DFT results

[HSE06-D3(BJ)//r2SCAN+rVV10] α-cristobalite SiO2(101) with 2.4 OSiMe3 and 2.4 OH per nm², reaction O-H* + AlMe3 → O-AlMe2* + CH4 (first ligand exchange), 1.63 nm² cell (remark: r2SCAN+rVV10 missed its lab check on barriers): reaction barrier with respect to the adsorbed initial state = 0.52 eV, ΔE‡ relative to separated reactants = -0.43 eV, reverse activation barrier Ea,r with respect to the adsorbed products = 1.53 eV
[RPBE//r2SCAN+rVV10] slab of Si(110) whose top-layer atoms are each capped with one H, etch step (*Si)Si(OH)3 + HF(g) → *SiH + SiF(OH)3(g) (HF breaking the last Si-Si back bond; once the site has reacted with 2 H2O), in-plane cell area of 1.25 nm² (remark: r2SCAN+rVV10 missed its lab check on barriers): activation energy Ea with respect to the adsorbed reactant state = 1.52 eV, E(TS) − E(separated reactants) = 1.30 eV